Be-Ge co-doped wurtzite GaN with 16.7% Be and 16.7% Ge on the cation sites, zero stress, single Ga32Be8Ge8N48 SQS, homogeneous polarization switching via the nonpolar h-BN-like phase; r2SCAN (remark: not checked against measurements); polarisation switching barrier 470.3 meV per formula unit; energy difference between the reversed and initial states at fixed dopant positions 1.1 meV per formula unit; ferroelectric polarization P_s along c, half of the total reversal 2P_s 139.3 μC cm⁻²
net reaction WCl6(gas) + 6 Zn(C2H5)2(gas) → W(solid) + 6 Zn(C2H5)Cl(gas) + 6 C2H4(gas) + 3 H2(gas); ωB97M-V with measured sublimation enthalpies (remark: this method missed its lab check); reaction enthalpy at 298 K -2.09 eV
TiN/Al0.67Sc0.33N/TiN stack in short circuit ((0001)-oriented wurtzite film, Ti-terminated (111) electrodes), 8 cation planes thick, ordered alloy with zigzag chains of the rarer cation, rock-salt TiN strained to fit the film, single domain, with 1/3 O added for each outermost cation at its top interface, polarized toward the top interface; PBEsol with a finer k-mesh on r2SCAN+rVV10 geometries (remark: the same calculation in HSE06 missed its lab check; the electrode is strained by up to 5.6%); electron injection barrier at the electrode from which the polarization points away 0.48 eV; electron injection barrier at the electrode to which the polarization points 1.30 eV; hole Schottky barrier height with polarization pointing away from the interface 2.39 eV; hole barrier height for polarization directed toward the interface 1.57 eV
amorphous phase of Hf2Si2O5N2, reaction Hf-O + H2 → Hf-H + H-O of one molecule with one Hf-O bond, at one 1.96 Å bond picked for a low transition state, with the attacked Hf bonded to 4 O and 2 N, and the leaving O to 1 Si and 1 Hf at an angle of 131° to the bond; r2SCAN+rVV10 (remark: a learned potential made the glass; other bonds change too; the attacked bond doesn't fully break); ΔE_ZPE for the reaction (starting from the free gas and the empty glass) 0.20 eV
amorphous In-Ga oxide (In:Ga = 1:1), O atom (bonded to 2 In and 1 Ga; 3.32 Å from the defect) at an O vacancy with one H 3.7 Å away (charge -1; as H on metal; the missing O was bonded to 1 In and 2 Ga; the metals nearest to the vacant site are In at 1.5 Å, In at 2.0 Å, In at 2.4 Å, In at 3.3 Å and Ga at 3.3 Å); LAK on r2SCAN geometries (remark: such values missed their lab check; a learned potential made the glass; it may ionize in a larger cell; metals trap two of the electrons, and in HSE06 such forms are almost never as stable as charge +1); C_Q(¹⁷O) 5.39 MHz
Si2N2O, recoiling N atom, sinoite structure, axes c < b < a, bonded to 3 Si, 200-atom cell at 0 K, kicked about 3° off [-100], 76° from pointing at a bonded neighbour, on a line that passes 0.2 Å from the N atom 3.9 Å ahead, one trajectory after a recoil of 18.8 eV; r2SCAN molecular dynamics; kinetic energy of the primary knock-on atom at 27.24 fs 2.21 eV; kinetic energy of the primary knock-on atom at 39.48 fs 0.34 eV; kinetic energy of the primary knock-on atom at 59.79 fs 0.81 eV; kinetic energy of the primary knock-on atom at 86.94 fs 1.39 eV; kinetic energy of the primary knock-on atom at 131.38 fs 0.46 eV; kinetic energy of the primary knock-on atom at 194.34 fs 0.27 eV
Ni (space group Fm-3m), pure shear stress on the (001) plane in the [110] direction; PBEsol; lowest phonon frequency at 14% shear strain (small-supercell wavevectors, translational modes excluded, negative if imaginary) 1.87 THz
reaction Al(N(CH3)2)Cl2* → Al(N(CH3)2)Cl* + Cl* on Al/Cu-terminated η2-CuAl(001) (axes b < c < a); rev-vdW-DF2 (remark: this method puts whole depositions too far uphill); ΔE_rxn (species adsorbed separately) 0.03 eV